First-principles data

ωB97X-D3(BJ) gives gaseous SiMe2Cl2⁺ (doublet, cation of: dichlorodimethylsilane) a Cl–Si–Cl interatomic angle of 115 °.